First-principles data

| Compound | Symmetry | Case | measured | Theory | Remark | Result |
|---|---|---|---|---|---|---|
| Ti2W2CN3 | Pmm2, No. 25 | - | - | r²SCAN | - | density of states within about 0.2 eV of the Fermi energy 0.256 states/eV per atom |
| Cs2NbO3F | I4mm, No. 107 | - | - | r²SCAN | - | calculated density 5.447 g/cm³; mean nearest-neighbour distance 2.245 Å; length of lattice vector a 4.048 Å; c 15.84 Å; average distance from the Cs site to its 9 nearest neighbors 3.090 Å |
| D03 Fe3Si | - | - | saturation moment per atom 1.15 μB (D0_3, polycrystal, 300 K, MPMS magnetometry) | HSE06 | doubtful: the run may have ended in a false, metastable or unconverged electronic or spin state | total magnetic moment per atom 2.1 μB/atom |
| ordered Hg0.2Zn0.8Se0.2Te0.8 | Cm, No. 8 | biaxially strained by -0.75% in the (001) plane | - | PET-OMAD-S (machine-learned potential) | - | E_strain 0.549 meV atom⁻¹; mean in-plane stress σ_∥ (positive = tensile) -0.440 GPa |